| Formula | Space group | Case | observed | Functional | Remark | Formation energy [eV/atom] |
|---|---|---|---|---|---|---|
| CsMnVCl6 | P312 | - | - | MACE-MPA-0 (machine-learned potential) | - | -1.5 |
| PdIr2Si2 | P-3m1 | - | - | RPA@r2SCAN | doubtful: it includes the strain energy of another functional's geometry | -0.5 |
| CaMn$_2$O$_5$ | Pmmn | - | - | GGA-PBEsol | not the ground state | -2.0 |
| Zn$_7$S$_5$SeTe | R3m | - | - | PET-MAD-S 1.6 (machine-learned potential) | - | -0.9 |
| Sc$_3$N | R$\bar{3}$c | - | - | r²SCAN | - | -1.0 |
| IrCoNi$_2$Al$_4$ | Fmmm | - | - | GGA-PBEsol | - | -0.7 |
| W$_2$N (ditungsten nitride) | P4$_2$/mnm | - | W2N (Fm-3m): formation enthalpy = -17.2 kcal/mol (298 K) | GGA-PBEsol | - | -0.1 |
| As$_2$TeSeBr$_2$ | Cm | - | - | PET-OMat-S (machine-learned potential) | doubtful: it includes the strain energy of another functional's geometry | -0.2 |
| CoRh$_6$Ag | P4/mmm | - | - | GGA-PBEsol | not the ground state | 0.2 |
| HgGe2SnTe4 | Cmmm | - | - | HSE | doubtful: it includes the strain energy of another functional's geometry | -0.1 |
| Cu$_2$GaMnSe$_4$ | I$\bar{4}$2m | - | - | r²SCAN | - | -0.6 |
| Cd2Si2PAs3 | Cm | P1 order with 50% unlike pairs | - | GAM | doubtful: it includes the strain energy of another functional's geometry | 0.1 |
| RuNiPt$_5$Al | Pmm2 | - | - | SevenNet-l3i5 (machine-learned potential) | - | -0.3 |
| ordered Sr$_{0.5}$Ca$_{0.5}$Te$_2$ | P4/nbm | - | - | GGA-PBEsol | - | -1.1 |
| Hg$_2$SO$_4$ (dimercury sulfate) | P2/c | - | formation enthalpy = -743.1 kJ/mol (monoclinic, 298 K) | rev-vdW-DF2 | - | -1.0 |
| Ba$_2$PtCu | P2$_1$/m | - | - | HSE | - | -0.5 |